Simulation summary

1. Rb2CaSn2Se4 (rubidium calcium tin selenide) (space group C2/m, #12): HSE06 hybrid DFT calculated minimum direct band gap 1.26 eV, calculated SOC-corrected band gap 1.17 eV, calculated SOC-corrected minimum direct gap 1.24 eV